At the r2SCAN+rVV10 level, Ho₃AsSeS in #12 shows a ΔHf of -2.1 eV atom⁻¹.
According to r²SCAN, Re₆RuC in #187 has a ΔHf of 0.0 eV atom⁻¹.
At the r2SCAN+rVV10 level, K₂Cd₂W₂Te₄Br₃Cl₃ in #146 shows a ΔHf of -1.0 eV atom⁻¹.
At the r2SCAN+rVV10 level, Ca₂(O₂)Cl₂ in #12 shows a ΔHf of -2.5 eV atom⁻¹.
At the r²SCAN level, GeAs2 in Pmc21 shows a ΔHf of -0.1 eV atom⁻¹.
According to HSE06+D3, Zn₂Sn₃Te₅ in #160 has a ΔHf of -0.4 eV atom⁻¹.
According to r2SCAN+U, Ra₂U₂O₇ in #227 has a ΔHf of -3.4 eV atom⁻¹.
At the r2SCAN+rVV10 level, AgZn₂AlTe₄ in #121 shows a ΔHf of -0.5 eV atom⁻¹.
At the r²SCAN level, Ta₄CoSi in #67 shows a ΔHf of -0.4 eV atom⁻¹.
According to r²SCAN, MoOsB₄ in #51 has a ΔHf of -0.4 eV atom⁻¹.
At the r²SCAN level, LiGaTiGeO₆ in #8 shows a ΔHf of -2.4 eV atom⁻¹.
At the r2SCAN+rVV10 level, AgVO3 in R3c shows a ΔHf of -1.8 eV atom⁻¹.
According to r²SCAN, elpasolite Cs₂KFeF₆ has a ΔHf of -3.0 eV atom⁻¹.
At the r²SCAN level, Mg₂SiB₂ in #187 shows a ΔHf of 0.0 eV atom⁻¹.
According to r²SCAN, BaYAlTiO6 in Pc has a ΔHf of -3.5 eV atom⁻¹.
At the r²SCAN level, CuAgP₄ in #4 shows a ΔHf of -0.1 eV atom⁻¹.